Computed values

Q: What does r²SCAN+rVV10 give for a wurtzite AlN(0001) capacitor with short-circuited Pt(111) electrodes (8 cation planes thick, fcc Pt strained to fit the film, abrupt single-domain model, with 1/3 N added for each outermost cation at its top interface, polarized away from the top interface) (remark: not checked against measurements; an electrode reconstructed)?
A: The out-of-plane polarization in the film's middle as a share of the bulk's is 102 %.